titanium(IV) selenide (TiSe2), atomically thin sheet, on the lattice of SnSe2 by r2SCAN => electron affinity χ 5.5 eV
WReS2Se2, atomically thin sheet by revPBE (remark: doubtful) => electron affinity χ 3.6 eV
GeBi2Te4, atomically thin sheet, -1.6% uniaxial strain in its plane, at right angles to a shortest lattice vector by PBE => electron affinity χ 4.2 eV
AuCl, sheet by SCAN => electron affinity χ 3.2 eV
HfSeTe, atomically thin sheet, +1.2% biaxial strain in its plane by HSE03 => electron affinity χ 4.7 eV
ordered HfS0.5Se1.5, atomically thin sheet by rSCAN => electron affinity χ 5.0 eV
W3S5Te, atomically thin sheet by LDA (remark: doubtful) => electron affinity χ 3.2 eV
In3Se2S, atomically thin sheet by PBEsol (remark: doubtful) => electron affinity χ 4.3 eV
ordered Cd0.5Zn0.5I2, atomically thin sheet by LDA+U => electron affinity χ 4.2 eV
MoS2, sheet, -1% uniaxial strain along a shortest lattice vector by LDA => electron affinity χ 4.5 eV
SnPtS2Se2, sheet, +2% uniaxial strain in its plane, at right angles to a shortest lattice vector by LDA (remark: doubtful) => electron affinity χ 4.8 eV
InSbSeTe2, atomically thin sheet by rSCAN (remark: doubtful) => electron affinity χ 4.4 eV
WMo2S6, atomically thin sheet, +2.4% biaxial strain in its plane by PBE => electron affinity χ 4.6 eV
SnSSe, atomically thin sheet, +2.25% uniaxial strain in its plane, at right angles to a shortest lattice vector, other dimensions held by MS2 => electron affinity χ 5.3 eV
CrMoO6, sheet, -1% biaxial strain in its plane by LDA+U (remark: doubtful) => electron affinity χ 7.6 eV
WSeTe, atomically thin sheet, -2.4% biaxial strain in its plane by r2SCAN => electron affinity χ 3.4 eV
BaSb2Te4, sheet by rVV10 => electron affinity χ 4.8 eV
PbSnO2, atomically thin sheet by r2SCAN (remark: doubtful) => electron affinity χ 3.1 eV
MoSTe, atomically thin sheet, +2% biaxial strain in its plane by r2SCAN (remark: doubtful) => electron affinity χ 3.8 eV
GeBi2STe3, atomically thin sheet, +1.5% uniaxial strain in its plane, at right angles to a shortest lattice vector by PBE (remark: doubtful) => electron affinity χ 5.0 eV
ordered MoSe1.75S0.25, atomically thin sheet, -1% biaxial strain in its plane by MS2 (remark: doubtful) => electron affinity χ 3.8 eV
GeAsSe, atomically thin sheet, +1% biaxial strain in its plane by HSE06+D3(BJ) => electron affinity χ 3.5 eV
Sb2OTe2, atomically thin sheet, +0.75% biaxial strain in its plane by HSE06@PBE => electron affinity χ 3.5 eV
BiSb3Te6, atomically thin sheet, +1.5% biaxial strain in its plane by PBE+D3(BJ) => electron affinity χ 4.5 eV
stannous sulfide (SnS), atomically thin sheet by rev-vdW-DF2 => electron affinity χ 3.1 eV
GaSe, sheet, +2.4% biaxial strain in its plane by PBE => electron affinity χ 4.4 eV
WMoS4, sheet, +2% biaxial strain in its plane by PBE => electron affinity χ 4.4 eV
ordered WS1.5Se0.5, atomically thin sheet, +1% uniaxial strain along a shortest lattice vector by LDA (remark: doubtful) => electron affinity χ 3.8 eV
Si3C5, atomically thin sheet by HSE06 (remark: doubtful) => electron affinity χ 3.8 eV
FeGaO2I2, atomically thin sheet by PBE+U (remark: doubtful) => electron affinity χ 4.4 eV
WSSe, atomically thin sheet, +2% biaxial strain in its plane by PBEsol (remark: doubtful) => electron affinity χ 4.3 eV
TiMo2S4Se2, atomically thin sheet, on the lattice of TiSn2S4Se2 by PBE (remark: doubtful) => electron affinity χ 5.7 eV